Calculated properties

the gas-phase protolysis BH2Br + H2 → BH3 + HBr
functional: CCSD(T)//ωB97X-D3(BJ)
molar reaction enthalpy Δ_rH at T = 298 K: 77.7 kJ mol⁻¹